Simulation summary

Ni2Cu7 [#162], neutral Cu vacancy (next to 10 Cu and 2 Ni), nickel-rich, 27 atoms/cell
functional: PBEsol
formation energy: 1.3 eV

Cd3Hg2S3Se2 [#5]
functional: PET-MAD-S 1.6 (machine-learned potential)
formation energy from the elements: -0.6 eV per atom

SrPt2In2 [#12], (110) facet, 12.1 Å thick film
functional: MACE-MPA-0 (machine-learned potential)
surface formation energy: 0.8 J/m2

Hf5NbFe4 [#123], (110) facet, 6.6 Å thick film
functional: PBEsol
surface formation energy: 2.4 J/m2